DFT results

| compound | space group | system | method | result |
|---|---|---|---|---|
| Mg4ZnO5 | Immm | (001) surface, 7.4 Å film | PBEsol+D3(BJ) | electron affinity 2.70 eV |
| ordered W0.5Mo0.5 | Cmmm | (010) surface, 6.7 Å film | PBE | surface energy 3.11 J/m² |